Simulation summary

We ran r2SCAN on As on Ge's site next to Si on Ge's site in diamond-cubic Ge in Fd-3m (at the measured lattice, charge +1, atom: Ge with 3 Ge at 2.45 to 2.46 Å and 1 As at 2.50 Å, 2.5 Å from the defect) and found that its Bader charge of Ge (ground state) is 0.11 e and its change in the Bader charge of Ge (from the perfect crystal) is 0.11 e.
When a S-on-O substitution in quartz-type GeO$_{2}$ (defect charge of 0) is calculated with r2SCAN, the Bader charge of Ge (one atom 3.4 Å from the defect's centre) is 2.51 e and the Bader charge of O (one atom 3.5 Å from the defect's centre) is -1.26 e.
When a surface Ge atom (bonded to H and 2 Ge, and to Al of the adsorbate; 0.2 Å above the adsorbate-free surface's top heavy atom) beside reacted AlEt3 (split into C4H10Al (on Ge) and C2H5 (on Si)) on Si$_{0.5}$Ge$_{0.5}$(100)-(2×1) slab whose dimer atoms each carry one H (adsorbate coverage of 0.82 per nm²) is calculated with r2SCAN on r2SCAN+rVV10 geometries (remark: one random arrangement of the alloy; other products may be lower), the Bader charge of Ge (ground state) is -0.23 e and the Bader charge of Ge (with the core hole, counting its charge) is -0.35 e.